Q: What does MACE-MPA-0 (machine-learned potential) give for Ti3Mo2Zn (Cmmm) (remark: without LO-TO splitting)?
A: The highest phonon wavenumber at q = 0 (without LO–TO splitting) is 216 1/cm.

Q: What does r2SCAN give for Y2SnTe4 (C2/m) (remark: without LO-TO splitting)?
A: The highest phonon wavenumber at q = 0 (without LO–TO splitting) is 177 1/cm.

Q: What does SevenNet-l3i5 (machine-learned potential) give for HfV2C3 (P-3m1)?
A: The elastic constant C44 is 188.7 GPa, the Poisson's ratio (Hill) is 0.267, the speed of sound (longitudinal, polycrystalline) is 7.615 km s⁻¹, the polycrystalline transverse sound velocity is 4.296 km s⁻¹ and the elastic-constant Debye temperature TD is 657.6 K.

Task: estimate the HSE06 result for Mo2Si3C5 (R3m) ((0001) plane strained biaxially by +1%).
Answer: calculated electronic band gap 0.00 eV